With DFT (r2SCAN), we obtain for Yb4MgPd (space group No. 216) a nearest neighbours (Yb–Pd) of 2.88 Å, a nearest neighbours (Mg–Mg) of 3.13 Å and a nearest neighbours (Yb–Mg) of 3.40 Å.
With DFT (r2SCAN), we obtain for VFeCoGe (space group No. 216) a nearest neighbours (Fe–Ge) of 2.47 Å, a nearest neighbours (V–Co) of 2.47 Å and a nearest neighbours (V–Fe) of 2.47 Å.
With r2SCAN+U, we obtain for Li3MnRhO6 (space group No. 5) a nearest neighbours (Mn–O) of 1.90 Å, a nearest neighbours (Rh–O) of 1.93 Å and a nearest neighbours (Li–O) of 1.99 Å.
Calculations on PtBi2S (space group No. 166) with DFT (r2SCAN) yield a nearest neighbours (Pt–Bi) of 2.82 Å and a nearest neighbours (Bi–S) of 2.98 Å.
Calculations on AmS2Cl2 (space group No. 12) with r2SCAN+rVV10 yield a nearest neighbours (S–S) of 2.00 Å and a nearest neighbours (Am–Cl) of 2.72 Å.
Calculations on Cs2TcBrCl5 (space group No. 107) with r2SCAN+rVV10 yield a nearest neighbours (Tc–Cl) of 2.37 Å, a nearest neighbours (Tc–Br) of 2.52 Å and a nearest neighbours (Cs–Cl) of 3.62 Å.
With r2SCAN+rVV10, we obtain for C2H6CdCl2N10 (space group No. 14) a nearest neighbours (N–H) of 1.01 Å, a nearest neighbours (N–N) of 1.28 Å, a nearest neighbours (C–N) of 1.33 Å, a nearest neighbours (H–Cl) of 2.31 Å and a nearest neighbours (Cd–N) of 2.36 Å.
Calculations on Mg13In16 (space group I-43m) with DFT (r2SCAN) yield a nearest neighbours (Mg–In) of 2.98 Å.
With r2SCAN+U+rVV10, we obtain for Tl2CuCl2F2 (space group No. 64) a nearest neighbours (Cu–F) of 1.90 Å, a nearest neighbours (Cu–Cl) of 2.32 Å and a nearest neighbours (Tl–F) of 2.92 Å.
With DFT (r2SCAN), we obtain for Hf2Rh2Ag (space group No. 127) a nearest neighbours (Hf–Rh) of 2.67 Å and a nearest neighbours (Rh–Ag) of 2.92 Å.
With r2SCAN+rVV10, we obtain for Ca4P2Te (space group No. 227) a nearest neighbours (Ca–P) of 2.86 Å and a nearest neighbours (Ca–Te) of 3.06 Å.
Calculations on Sr2ZrPd3As4 (space group No. 115) with DFT (r2SCAN) yield a nearest neighbours (Pd–As) of 2.55 Å, a nearest neighbours (Zr–As) of 2.68 Å and a nearest neighbours (Sr–As) of 3.29 Å.